Simulation summary

compound & symmetry & theory & result & experiment \\
\hline
MgSn & No. 221 & DFT-r2SCAN & density 4.986 g/cc; mean nearest-neighbour (NN) spacing 3.139 Å; unit-cell edge length a 3.625 Å; mean distance between the magnesium site and the 8 closest atoms 3.139 Å & - \\
Se$_2$Zr & No. 194 & r2SCAN+D3(BJ) & density 5.387 g/cc; mean nearest-neighbour (NN) spacing 2.709 Å; unit-cell edge length a 3.692 Å; lattice constant c 13.02 Å; smallest separation between any zirconium atom and another atom 2.709 Å & Se2Zr (hexagonal, P-3m1): density = 5.48 g/cm³ \\
AlIn$_3$Sb$_4$ & No. 38 & DFT-r2SCAN & density 5.294 g/cc; mean nearest-neighbour (NN) spacing 2.757 Å; unit-cell edge length a 4.569 Å; lattice parameter b 9.134 Å; lattice constant c 12.91 Å; mean distance between the antimony site and the 4 closest atoms 2.797 Å & - \\
Sr2AgCd & Amm2 & DFT-r2SCAN & density 4.865 g/cc; mean nearest-neighbour (NN) spacing 3.172 Å; unit-cell edge length a 4.767 Å; lattice parameter b 4.621 Å; lattice constant c 12.26 Å; mean distance between the cadmium site and the 2 closest atoms 2.900 Å & - \\
As$_7$Mg$_4$Sb & No. 1 & DFT-r2SCAN & density 3.692 g/cc; mean nearest-neighbour (NN) spacing 2.496 Å; unit-cell edge length a 5.688 Å; lattice parameter b 5.695 Å; lattice constant c 10.32 Å; mean interatomic distance between antimony and its 4 nearest neighbouring atoms 2.708 Å & - \\
F$_6$MnPt & No. 148 & DFT-HSE06 & density 5.290 g/cc; mean nearest-neighbour (NN) spacing 1.955 Å & density = 5.64 g/cm³ (LiSbF6 type, powder) \\
Pt4Au & I4/m & DFT-r2SCAN & density 20.67 g/cc; mean nearest-neighbour (NN) spacing 2.785 Å; unit-cell edge length a 6.344 Å; lattice constant c 3.902 Å; mean distance between the gold site and the 12 closest atoms 2.816 Å & - \\
GeHfO$_8$Pb$_2$ & No. 71 & DFT-r2SCAN & density 8.800 g/cc; mean nearest-neighbour (NN) spacing 1.988 Å; unit-cell edge length a 6.426 Å; lattice parameter b 6.820 Å; lattice constant c 6.834 Å; mean distance between the lead site and the 6 closest atoms 2.159 Å & - \\